Calculated properties

corundum-type In2O3 (space group R-3c) by PBE -> mean electron effective mass 0.16 electron masses [experiment: In2O3 (Ia-3): electron mass = 0.3 m_e (crystalline)]
TiTaNb2N4 (space group P4/mmm) by SCAN (remark: doubtful: it includes the strain energy of another functional's geometry) -> formation energy -1.20 eV per atom